Simulation summary

- Zn2SiO4-IV, interstitial Al atom: a hydrogen-like model (on r2SCAN's band mass) (remark: a hydrogen-like estimate) donor ionization energy 0.08 eV
- GaAlSbAs (R3m), interstitial Na: a hydrogen-like model (on r2SCAN's band mass) (remark: a hydrogen-like estimate) donor ionization energy 0.01 eV, energy separation between the deepest defect level and the nearest band edge 0.01 eV
- MgBeSe2 (I-42d), substitutional Cu on the Mg site: r2SCAN, against HSE06's band edges donor ionization energy 3.45 eV, acceptor ionization energy ΔEA from the valence band edge 1.37 eV, energy separation between the deepest defect level and the nearest band edge 1.37 eV
- Sc2Se3 (Fddd), interstitial Mg atom: a hydrogen-like model (on r2SCAN's band mass) (remark: a hydrogen-like estimate) donor ionization energy 0.02 eV, energy separation between the deepest defect level and the nearest band edge 0.06 eV